PBEsol run on LaLuNb2O8 (space group Cm, monoclinic) (remark: doubtful) finished: electron band mass = 1.46 mₑ
SOGGA run on Ca3W2O9 (space group R-3m, rhombohedral) finished: electron band mass = 0.61 mₑ